When RuWNiCuAl4 in No. 42 is calculated with DFT (PBEsol), the incompressibility is 173 GPa. We ran PET-OMat-S (machine-learned potential) on neutral antisite In on the Ir sublattice (In_Ir) (9-fold site) in Ir5In2Sn5 in No. 107 (36-atom cell, from the pure elements) and found that its E_form is 2.3 eV. We ran r²SCAN+rVV10 on Ge replacing In (Ge_In) (site 2 of 2) in In4GaAlN6 in No. 146 (1 in 8) and found that its substitution energy is 1.1 eV. We ran MVS on YAuIn (10-10) in No. 189 (19.8 Å film) and found that its N(E) within ~0.2 eV of E_F is 0.524 states/eV per atom. When Sr4BiBr5 (100) in No. 12 (9.2 Å film) is calculated with MGGAC, the conduction band minimum below the vacuum level is 1.5 eV. We ran r²SCAN+D3(BJ)-ATM on the (11-20) surface of V3PO7 in R3m (4.0 Å film) and found that its largest local spin magnetic moment μ_spin is 1.926 Bohr magnetons. When TiPt4Se10 in No. 164 is calculated with r²SCAN+D3(BJ), the N(E) within ~0.4 eV of E_F is 0.222 states/eV per atom. When Sb replacing Se (Sb_Se) (site 1 of 3) in Ge4SSe3 in No. 4 (1 in 12) is calculated with PET-MAD-S 1.6 (machine-learned potential) (remark: doubtful: it includes the strain energy of another functional's geometry), the substitution energy is 1.5 eV. When Cr2Co3Ir3 in No. 69 is calculated with r²SCAN+rVV10 (remark: doubtful: the cell and its end members may not have kept one structure), the excess enthalpy over a mechanical mixture of Pm-3m CrIr3 and Pm-3m CrCo3 is -100.7 meV per atom. When a neutral Si vacancy (V_Si) in IrRhCuSi in No. 216 (32-atom cell) is calculated with DFT (r2SCAN) (remark: doubtful: the average over energy may be far from the value at the Fermi level itself, and can even change the other way), the N(E) within ~0.4 eV of E_F is 0.686 states/eV per atom. We ran hybrid DFT (HSE06) on a neutral C vacancy (V_C) (next to 3 Ta and 3 Ti) in Ta3WTi2C6 in No. 2 (24-atom cell) and found that its N(E) within ~0.4 eV of E_F is 0.268 states/eV per atom. We ran hybrid DFT (HSE06) on RhCu (100) in No. 141 (11.1 Å film) and found that its calculated band gap is 0.0 eV. When Rh2Ni in No. 59 is calculated with MACE-MPA-0 (machine-learned potential), the formation energy per atom is 0.0 eV/atom. We ran DFT (r2SCAN) on Te substituting for S (site 1 of 3) in Y3CuSiS7 in P63 (1 in 28) and found that its a-axis lattice constant is 9.917 angstrom, its lattice parameter c is 5.781 angstrom, its ⟨d_NN⟩ at the dopant site is 2.409 angstrom and its volume change per atom is 1.969 %. When Sr3Au4Cu2 (110) in No. 12 (8.3 Å film) is calculated with optB88-vdW, the N(E) within ~0.2 eV of E_F is 0.379 states/eV per atom. We ran DFT (PBEsol) on the (11-20) surface of In5N3P2 in R3m (3.7 Å film) and found that its surface formation energy is 0.6 J m⁻². We ran DFT (PBEsol) on CoNi2Ir in P4/mmm (remark: doubtful: the cell and its end members may not have kept one structure) and found that its excess enthalpy over a mechanical mixture of Pm-3m CoIr3 and Pm-3m CoNi3 is 17.87 meV per atom. We ran DFT (r2SCAN) on Nb2FePd (110) in No. 123 (4.0 Å film) and found that its WF is 4.3 eV. We ran B1WC on NaLi2H3N2 in No. 6 and found that its calculated width of the largest electronic gap close to E_F is 2.424 eV and its calculated E_gap (HOMO-LUMO) is 2.424 eV. We ran hybrid DFT (HSE06) on half-Heusler ThRhSb (110) (7.0 Å film) and found that its calculated minimum direct band gap is 0.304 eV. We ran hybrid DFT (HSE06) on a free-standing 2D crystal of GeSbTe3 and found that its WF is 5.0 eV. When a free-standing 2D crystal of V2Sn3S10 in No. 12 (2 layers) is calculated with HSE03 (remark: doubtful: the cells may be in different spin or electronic states, so their differences needn't come from the stated change), the E_vac − E_VBM is 6.6 eV. When La4PdPtN4 in No. 65 is calculated with LAK (remark: doubtful: it includes the strain energy of another functional's geometry), the formation energy per atom is -1.4 eV/atom. When Sb4TeSe3Br4 in P3m1 is calculated with rVV10, the stiffness matrix element C33 is 32.29 GPa, the stiffness matrix element C44 is 12.23 GPa, the Γ-point frequency of the computational cell's topmost phonon branch is 194.6 1/cm, the excess enthalpy over a mechanical mixture of P3m1 SbTeBr and P3m1 SbSeBr is 2.836 meV per atom and the VRH Poisson's ratio is 0.283.